Calculations on P_i in nickel monoaluminide in Pm-3m, No. 221 (another low-lying interstitial site, phosphorus adjacent to 4 nickel and 2 aluminum atoms, 1.41 Å from the nearest nickel position in the perfect crystal) with DFT-r2SCAN yield a shortest P-Ni distance of 2.03 Å and a shortest P-Al distance of 2.16 Å.
Calculations on BCl3 adsorbed on pristine Si0.5Ge0.5(100) with tilted dimers in a p(2×2) arrangement (A = 1.22 nm² per cell) with r2SCAN+rVV10 (remark: one random arrangement of the alloy) yield a shortest distance from the molecule's B to the surface's Ge of 3.29 Å.
Calculations on oxygen interstitial (O_i) in a-In-Ga-Zn-O with In:Ga:Zn = 5:1:6 (at a site where it rests at charge 0 as a peroxide ion, with O bonded to Zn at 2.00 Å, In at 2.18 Å, and O bonded to Zn at 2.05 Å, In at 2.20 Å, In at 2.34 Å, Fermi level at the conduction band minimum, against ½O2) with HSE06 (relaxed in HSE06) (remark: a learned potential made the glass; not checked against measurements, and a related check on crystals missed; one site in one model) yield a formation energy (charge 0) of 1.08 eV.
Calculations on an In atom (bonded to 6 O at 2.14 to 2.24 Å) in a-InGaZnO4 (cooling rate 270 K/ps) (quenched sample no. 3, free of defects) with DFT-r2SCAN (remark: such values missed their lab check, which had only other elements; a learned potential made the glass) yield a quadrupole coupling C_Q of ¹¹⁵In of -83 MHz and a field-gradient asymmetry η of 0.54.
Calculations on the reaction H2* + F* → HF* + H* on Si-terminated TaSi2(10-12) with harmonic transition-state theory on RPBE//rev-vdW-DF2 (remark: DFT didn't follow the whole path) yield a log10 of the forward rate constant in s⁻¹ (200 °C, per site at unit coverages) of -4.9, a log10 of the forward rate constant in s⁻¹ (300 °C, per site at unit coverages) of -2.5, a log10 of the forward rate constant in s⁻¹ (400 °C, per site at unit coverages) of -0.9 and a log10 of the backward rate constant in s⁻¹ (300 °C, per site at unit coverages) of 6.3.
With r2SCAN+rVV10, we obtain for the reaction Si-N + H2 → Si-H + H-N of one molecule with one Si-N bond in hydrogenated amorphous silicon nitride (SiN:H) with 20% H (modelled as Si44N62H26) (at one 1.71 Å bond picked as typical, with the attacked Si bonded to 4 N, and the leaving N to 3 Si at angles of 117° and 126° to the bond) (remark: this method missed its lab check on reaction energies; the glass is a bond-switching model; the attacked bond doesn't fully break) a free energy of reaction (each gas at 1 bar, 25 °C) of 2.61 eV, a free energy of reaction (each gas at 1 bar, 400 °C) of 3.12 eV and a free energy of reaction (each gas at 1 bar, 900 °C) of 3.83 eV.
With TASK, we obtain for a near-interface Ga vacancy with 2 added H in an amorphous HfO2/amorphous InGa3Zn2O8 stack (depth in a-InGa3Zn2O8 = 3.0 Å, relative to interface 1) (remark: one site in one model; a metastable level in HSE06; the passivant doesn't stay bonded at the defect; includes a wider rearrangement of the stack; an unsure charge correction; the same calculation in HSE06 missed its lab check) a transition level above valence band of amorphous InGa3Zn2O8 (+2/+1) of 1.42 eV and a transition level above valence band of amorphous InGa3Zn2O8 (+1/0) of 1.07 eV.
With HSE06 ΔSCF on r2SCAN+rVV10 geometries, we obtain for a Hf atom (in Br3Hf; bonded to 3 Br, and to Cl of the surface) of reacted HfBr4 (split into Br3ClHf (with Cl from the slab, with no bond to the surface) and Br (on Si)) on Si(100)-(2×1), with one Cl on each dimer atom (coverage 0.85 per nm²) (remark: not checked against measurements; other products may be lower; less sure for a transition metal in a compound) a core-level Hf 4f7/2 binding-energy shift (relative to Hf bonded to 4 Br in gaseous HfBr4) of -0.96 eV.
Calculations on F adatom on a bare IrO2(110) slab (θ = 0.83 nm⁻²) with r2SCAN+rVV10 in VASP (remark: this method missed its lab check; the thin slab distorts) yield an adsorption energy (negative if bound) of -4.26 eV and an adsorption energy (against half a free F2 molecule) of -3.42 eV.
With r2SCAN+rVV10//rev-vdW-DF2, we obtain for the reaction 3 MoBr4(g) + 7/2 SiH2I2(g) → Mo3Si(s) + 5/2 SiBr2(g) + 7 HBr(g) + 7 I(g) (remark: this method missed its lab check, putting depositions too far uphill) an electronic reaction energy of 14.84 eV, a reaction free energy with each gas at 1 bar (200 °C) of 9.36 eV, a reaction free energy with each gas at 1 bar (300 °C) of 8.26 eV and a reaction free energy with each gas at 1 bar (400 °C) of 7.18 eV.
Calculations on a surface Mo atom (bonded to H and 10 Mo, and to C of the adsorbate; 0.1 Å above the adsorbate-free surface's top heavy atom) beside reacted AlHMe2 (split into CH3Al (on Mo), H (on Mo) and CH3 (on Mo)) on bare Mo(110) (coverage 0.89 per nm²) with r2SCAN+rVV10 (remark: other products may be lower) yield a bond length Mo-H of 2.01 Å, a shortest bond length Mo-Mo of 2.69 Å, a longest bond length Mo-Mo of 3.16 Å and a bond length Mo-C (to the adsorbate) of 2.43 Å.
Calculations on Ge on N's site in beta-Si3N4 in P63/m (charge +2, spin 1/2, on the N site with 3 Si at a mean 1.73 Å, about C1 symmetry, nucleus: N with 3 Si at 1.68 to 1.75 Å, 3.24 Å from the atom with the most spin) with DFT-HSE06 (remark: this charge is never the stable one) yield a net p spin on the atom (in its PAW sphere) of 0.030 electrons.
Calculations on H migration by the interstitial mechanism in Ni in Fm-3m (ferromagnetic, no tunneling) with RPBE + harmonic transition-state theory (remark: this method missed its lab check on activation energies) yield a ratio of deuterium's diffusivity to hydrogen's (100 °C) of 1.27, a ratio of deuterium's diffusivity to hydrogen's (400 °C) of 0.90 and a ratio of deuterium's diffusivity to hydrogen's (800 °C) of 0.78.
With ωB97M-V//ωB97X-D3(BJ), we obtain for gaseous Mo(CO)5(PH3) (name: pentacarbonyl(phosphine)molybdenum) (remark: the ion is at best metastable) a change in the anion's energy on relaxing from the neutral's geometry of -0.15 eV.
Calculations on In/Nb co-substituted Pca2₁ ZrO2 (In on 3.12% of cation sites, Nb on 3.12% of cation sites) (cell and ions relaxed to zero stress, single Zr30InNbO64 SQS cell) with r2SCAN+rVV10 yield a mean Bader charge of In of 2.03 e, a mean Bader charge of Zr of 2.69 e, a mean Bader charge of Nb of 2.88 e and a mean Bader charge of O of -1.34 e.
With r2SCAN with HSE06 band edges, we obtain for Si_Zn in zinc(II) selenide (at the chemical-potential limit giving the lowest formation energy, Δμ(Si) = 0 eV, Δμ(Zn) = -0.93 eV (elemental references)) (remark: not checked against measurements) a formation energy with Fermi level at valence band top (charge +2) of -1.16 eV, a formation energy with Fermi level at valence band top (charge +1) of 0.53 eV, a formation energy with Fermi level at valence band top (charge 0) of 2.32 eV and a formation energy with Fermi level in mid gap of 1.27 eV.